Simulation summary

1. ordered InSb0.25As0.75 (P-43m): r2SCAN+rVV10 centroid of the phonon DOS 138 cm^-1, TD derived from the average phonon frequency 265 K, largest gap in the vibrational density of states (VDOS) 0 cm^-1, zero-point energy correction 25.7 meV/atom, cv at 298 K 0.237 J/(g K)
2. CaAl6(SO4)4(OH)12 (R-3m): r2SCAN+rVV10 calcium phonon band centre 146 cm^-1, aluminum phonon band centre 426 cm^-1, hydrogen phonon band centre 1710 cm^-1, sulfur phonon band centre 703 cm^-1, oxygen phonon band centre 527 cm^-1
3. K3BiO4 (P-1): r2SCAN potassium phonon band centre 131 cm^-1, bismuth phonon band centre 140 cm^-1, oxygen phonon band centre 339 cm^-1
4. Cs2LiScI6 (P-3m1): r2SCAN+rVV10 cesium phonon band centre 40 cm^-1, lithium phonon band centre 219 cm^-1, scandium phonon band centre 190 cm^-1, iodine phonon band centre 70 cm^-1
5. IrAsTe (P213): r2SCAN iridium phonon band centre 148 cm^-1, arsenic phonon band centre 214 cm^-1, tellurium phonon band centre 169 cm^-1
6. PtSnSe4 (C2/m): r2SCAN+rVV10 platinum phonon band centre 146 cm^-1, tin phonon band centre 138 cm^-1, selenium phonon band centre 162 cm^-1
7. AgTiF6 (P-1): r2SCAN silver phonon band centre 143 cm^-1, titanium phonon band centre 345 cm^-1, fluorine phonon band centre 283 cm^-1
8. TlTmS2 (R-3m): r2SCAN+rVV10 thallium phonon band centre 44 cm^-1, thulium phonon band centre 106 cm^-1, sulfur phonon band centre 223 cm^-1